Computed values

Formula	Symmetry	Theory	Result
KNa2Zn2F7	I4/mmm	HSE06	computed band-gap energy 6.44 eV
TaW	Pm-3m	r2SCAN	mean net atomic charge of Ta from Bader analysis 0.70 e; mean net atomic charge of W from Bader analysis -0.70 e
RuRh₂IrGa₄	R-3m	r2SCAN	volume per atom 13.5 Å^3/atom
CuTi₆N₄	Cmcm	r2SCAN	worst-axis ρ0λ 25.6 ×10⁻¹⁶ Ω m²